At the DD-PBE0 on r2SCAN geometries level, an extra Co atom in amorphous GeSe2 (charge +1, Fermi level at mid-gap, mean over cells' lowest sites) (remark: not checked against measurements; a learned potential made the glass; the guest binds to a flaw of the glass in some cells; the glass settled further in some cells) shows an insertion energy relative to an isolated Co atom of -3.71 eV. At the r2SCAN meta-GGA level, F bound to the Ta vacancy in TaN in P-62m (lowest-energy Ta site, F coordinated by 3 Ta and 6 N, vacancy formation energy included, F from HF with H2 released, Ta referenced to the pure element) (remark: not checked against measurements) shows a dissolution energy neglecting zero-point vibrations of 2.93 eV and a solution energy E_sol including zero-point energy of 2.90 eV.